Computed values

quartz (silica) in P3₂21, trigonal, Zr–Cu defect pair (Zr_Si–Cuᵢ), charge state +1 | r2SCAN meta-GGA (remark: such values missed their lab check) | initial-state Si 2p binding-energy shift from the perfect crystal (one atom 4.1 Å from the defect's centre, the lower in value of 2 sorts there) 1.00 eV | initial-state Si 2p binding-energy shift from the perfect crystal (one atom 4.1 Å from the defect's centre, the higher in value of 2 sorts there) 1.21 eV | initial-state Si 2p binding-energy shift from the perfect crystal (one atom 4.2 Å from the defect's centre) 0.94 eV | initial-state O 1s binding-energy shift from the perfect crystal (one atom 5.2 Å from the defect's centre) 0.94 eV
4H-SiC in P63mc, Al on Si's site next to N on C's site, 4H polytype, charge 0, on the Si site with 4 C at 1.88 to 1.89 Å and the C site with 4 Si at 1.88 to 1.90 Å | r2SCAN meta-GGA (remark: such values missed their lab check) | initial-state Si 2p binding-energy shift from the perfect crystal (mean over 3 atoms 2.4 Å from the defect's centre) 0.60 eV | initial-state C 1s binding-energy shift from the perfect crystal (mean over 3 atoms 2.5 Å from the defect's centre) -0.62 eV | initial-state C 1s binding-energy shift from the perfect crystal (mean over 4 atoms 3.2 Å from the defect's centre) 0.14 eV | initial-state C 1s binding-energy shift from the perfect crystal (mean over 2 atoms 3.6 Å from the defect's centre) 0.16 eV | initial-state C 1s binding-energy shift from the perfect crystal (mean over 2 atoms 3.8 Å from the defect's centre) 0.11 eV
zircon-type ZrSiO₄, vacancy–H defect pair (V_Zr–Hᵢ), charge state -1 | r2SCAN meta-GGA (remark: such values missed their lab check) | initial-state Si 2p binding-energy shift from the perfect crystal (one atom 2.8 Å from the defect's centre) -0.72 eV | initial-state O 1s binding-energy shift from the perfect crystal (one atom 2.8 Å from the defect's centre) -1.37 eV | initial-state O 1s binding-energy shift from the perfect crystal (one atom 2.9 Å from the defect's centre) 2.28 eV | initial-state Si 2p binding-energy shift from the perfect crystal (one atom 3.0 Å from the defect's centre) 0.02 eV | initial-state Si 2p binding-energy shift from the perfect crystal (one atom 3.3 Å from the defect's centre) -0.06 eV | initial-state O 1s binding-energy shift from the perfect crystal (one atom 3.5 Å from the defect's centre) -0.36 eV